Within GGA-PBEsol, the (010) surface of PtNi2 (C2/m) (7.3 Å film) is found to have a density of states within about 0.2 eV of the Fermi level of 1.690 states/eV per atom, a spin polarisation near the Fermi level of -62.57 % and a largest spin moment on one atom of 0.808 μB.
Within HSE, the (100) facet of monoclinic NbV6Mo2 (C2/m, #12) (9.1 Å thick film) is found to have a density of states within about 0.2 eV of the Fermi level of 0.781 states/eV per atom.
orthorhombic NbPtAu (Cmcm, #63) was studied in LDA (VWN), where its density of states within about 0.2 eV of the Fermi level equals 0.604 states/eV per atom.
The (010) surface of CrCo2 (Cmcm) (12.8 Å film) was studied in r²SCAN (remark: doubtful), where its density of states within about 0.2 eV of the Fermi level equals 0.957 states/eV per atom, its spin polarisation near the Fermi level equals -23.09 % and its largest spin moment on one atom equals 2.003 μB.